{"formula": "(100) NbWSi₄ surface", "sg": "Cmmm", "case": "4.6 Å film", "xc": "DFT-PBEsol", "specific surface energy [J m⁻²]": 2.28}
{"formula": "GaSbP6", "sg": "R3m", "case": "(11-20) surface, 14.5 Å film", "xc": "DFT-r2SCAN", "remark": "doubtful: it includes the strain energy of another functional's geometry", "specific surface energy [J m⁻²]": 0.33}
{"formula": "(10-10) HfNi₂Sb surface", "sg": "P6₃/mmc", "case": "10.8 Å film", "xc": "DFT-r2SCAN", "specific surface energy [J m⁻²]": 2.20}
{"formula": "PdHfO3", "sg": "R-3", "case": "(11-20) surface, 5.5 Å film", "xc": "DFT-PBEsol", "remark": "doubtful: it includes the strain energy of another functional's geometry", "specific surface energy [J m⁻²]": 0.49}
{"formula": "(110) CsCl-type nickel monoaluminide surface", "case": "16.4 Å film", "xc": "DFT-PBE", "specific surface energy [J m⁻²]": 1.60}
{"formula": "Mg3ZnO4", "sg": "P4/mmm", "case": "(110) surface, 6.3 Å film", "xc": "r2SCAN+D4", "specific surface energy [J m⁻²]": 1.15}
{"formula": "(110) BC₂N surface", "sg": "P222₁", "case": "10.2 Å film", "xc": "MS2", "remark": "doubtful: it includes the strain energy of another functional's geometry", "specific surface energy [J m⁻²]": 3.44}
{"formula": "(11-20) ordered CdSe₀.₅Te₀.₅ surface", "sg": "R3m", "case": "11.1 Å film", "xc": "MACE-MPA-0 (machine-learned potential)", "specific surface energy [J m⁻²]": 0.19}